DFT results

Q: What does r2SCAN+rVV10 give for a wurtzite AlN(0001) slab between two MoSi$_{2}$(110) contacts held at equal potential (8 cation planes thick, tetragonal MoSi2 strained to fit the film, abrupt single-domain model, polarized from bottom to top, with one N vacancy in the outermost layer at the bottom interface, one per 75 Å², neutral cell, planes counted from the interface that the polarization points away from) (remark: not checked against measurements; an electrode reconstructed)?
A: The density of states at the Fermi level in cation plane 1 is 0.0058 per eV per cation, the density of states at the Fermi level in cation plane 2 is 0.00035 per eV per cation, the density of states at the Fermi level in cation plane 3 is 3.5e-05 per eV per cation, the density of states at the Fermi level in cation plane 4 is 1.1e-05 per eV per cation, the density of states at the Fermi level in cation plane 5 is 4.6e-05 per eV per cation and the density of states at the Fermi level in cation plane 6 is 0.00061 per eV per cation.

Q: What does r2SCAN+rVV10 give for the band of the skeletal bend at CH bonded to two C and Hf (mixed with the antisymmetric Hf-C stretch of CH bonded to two C and Hf; skeletal bend at C bonded to three C and Hf; the 3rd highest in wavenumber of 3 such; one mode per cell) at the reacting site after the step Si-H* + Hf(MeCp)2Me(OMe) → Si-Hf(MeCp)2(OMe)* + CH4 on Si(100)-(2×1), with one H on each dimer atom (1.2 nm² cell) (remark: the product may have lower forms)?
A: The harmonic wavenumber is 372 cm-1 and the harmonic wavenumber with D in place of H is 346 cm-1.

Q: What does PBE0-D3(BJ)/SMD//B3LYP-D4 with no outer waters give for the aqueous conversion of [Pd(C2H6NO)(H2O)2]⁺ (square planar, singlet, ligand bound by 1 alcohol O and 1 amine N) to [Pd(C2H7NO)(OH)(H2O)]⁺ (square planar, singlet, ligand bound by 1 alcohol OH and 1 amine N, protonated at coordinated alcohol O) (balanced by liquid water; ligand, in any protonation state: ethanolamine) (remark: not checked against measurements)?
A: The standard Gibbs energy change at 25 °C is 7.4 kJ/mol.

Q: What does r2SCAN ΔSCF on r2SCAN+rVV10 geometries give for a C atom (in C6H17HfN2O; bonded to 3 H and N; one of 2 alike) of the adsorbed product of the step O-Hf(NEtMe)3* + H2O → O-Hf(NEtMe)2(OH)* + HNEtMe (earlier: Hf(NEtMe)4 binds at O-H and loses NEtMe as HNEtMe) on hydroxylated α-Al$_{2}$O$_{3}$(0001) (15.3 bridging OH/nm²) (surface concentration Γ = 0.73 nm⁻²) (remark: not checked against measurements; the product may have lower forms)?
A: The core-level C 1s binding-energy shift (relative to C bonded to 3 H and N in gaseous Hf(NEtMe)4, a mean over 4 such atoms) is -1.31 eV, the initial-state part of the C 1s shift (relative to C bonded to 3 H and N in gaseous Hf(NEtMe)4, a mean over 4 such atoms) is -0.62 eV and the final-state (screening) part of the C 1s shift (relative to C bonded to 3 H and N in gaseous Hf(NEtMe)4, a mean over 4 such atoms) is -0.69 eV.

Q: What does r2SCAN ΔSCF on r2SCAN+rVV10 geometries give for a C atom (bonded to O and Co, and to O of the surface) of intact adsorbed Co(CO)3(NO) on hydroxylated monoclinic HfO2(-111), with 2.3 terminal OH and 2.3 bridging OH per nm² (coverage 0.76 per nm²) (remark: its lab check passed, but had no case like this; a bond of the surface opens; less sure, as electrons probably drifted into a level that the hole pulls down)?
A: The core-level C 1s binding energy (from the vacuum level of the adsorbate-free surface, calibrated to one measured line) is 292.41 eV.

Task: estimate the r2SCAN+rVV10 result for one Kr atom in amorphous LaAlO3 (at one cell's lowest site, centred 2.18 Å from the nearest atom of the undisturbed glass, closest contact Kr to O 2.83 Å, at rest) (remark: a learned potential made the glass; bonds of the glass change; the energy may include a settling of the glass).
Answer: Bader charge of Kr -0.01 e, largest displacement of an atom of the glass 1.25 Å and strain energy of the glass 1.01 eV

Task: estimate the HSE06 on r2SCAN geometries result for an O atom (bonded to 2 Ga and 1 Zn; 3.83 Å from the defect) at interstitial H (charge +1; as a hydroxyl; nearest metals Ga at 2.4 Å, Zn at 2.5 Å, Ga at 2.5 Å, Ga at 2.6 Å and Zn at 3.3 Å) in a-Ga-Zn-O (cation ratio Ga:Zn = 2:1) (remark: such values missed their lab check; a learned potential made the glass).
Answer: quadrupole coupling C_Q of ¹⁷O 5.34 MHz

Task: estimate the HSE06 on r2SCAN geometries result for an In atom (neighbours O at 2.05, 2.09, 2.13, 2.15 and 2.16 Å; nearest metal Zn at 3.03 Å; 2.49 Å from the defect) at an O vacancy holding one H (charge 0; as H on metal; the missing O was bonded to 1 In and 2 Ga; nearest metals Ga at 1.8 Å, Ga at 2.0 Å, In at 2.5 Å, In at 2.6 Å and Ga at 3.5 Å) in a-InGaZnO (In:Ga:Zn = 2:3:1) (remark: a learned potential made the glass; it may ionize in a larger cell; this form is never the stable one in HSE06).
Answer: net s spin on the atom (in its PAW sphere) 0.005 electrons, net p spin on the atom (in its PAW sphere) 0.001 electrons and net d spin on the atom (in its PAW sphere) 0.000 electrons

Q: What does r2SCAN+rVV10 give for the etch step (*Ge)SiI3 + H(g) → *Ge• + SiHI3(g) (H• breaking the last Si-Ge back bond, from the Si side) on Ge(111), with one H on each top Ge atom (1.25 nm² cell)?
A: The change in the cell's outward dipole (at the transition state, from the surface before the step) is -0.28 e Å, the Hirshfeld charge of the reacting Ge atom (at the transition state) is 0.02 e, the Hirshfeld charge of the reacting Si atom (at the transition state) is 0.16 e, the Hirshfeld charge of the reacting H atom (at the transition state) is -0.09 e and the change in the cell's outward dipole (after the step, with any gaseous product gone, from the surface before the step) is 0.12 e Å.

Q: What does r2SCAN give for the recoil ejection of Si(OH) from the surface of Si$_{0.5}$Ge$_{0.5}$(100) with OH on each dimer's Si and H on its Ge, alternating sides along the row (recoil group: whole Si(OH), direction: outward normal, Si-Ge bonds to surface: 3, depth of group's Si below highest atom: 2.10 Å, cell: 1.22 nm², temperature: 0 K)?
A: The mean length of its Si-Ge bonds to the surface (before the kick) is 2.41 Å, the Si-O bond length within the group (before the kick) is 1.66 Å, the O-H bond length within the group (before the kick) is 0.96 Å and the total Bader charge of the group (before the kick) is 0.36 e.

Q: What does r2SCAN give for a free-standing 1.5 nm diameter [100] nanowire of Os2Al3 (I4/mmm) (40 atoms per repeat, as Al24Os16, 300 K, current along the wire, by projection on atomic spheres) (remark: magnetic here, unlike the bulk, perhaps spuriously; functionals differ widely on its moments; its moments gain little, and may vanish with more k-points)?
A: The share of the ballistic conductance (on the undercoordinated atoms) is 81.0 %.

Q: What does r2SCAN-D4//ωB97X-D3(BJ) (ωB97X-V for some structures) give for the gas-phase ligand exchange WF6 + In(CH3)3 → W(CH3)F5 + In(CH3)2F (remark: not checked against measurements; the saddle lies below the separated products)?
A: The activation enthalpy at 298 K (from separated reactants, singlet path) is 40.2 kJ/mol.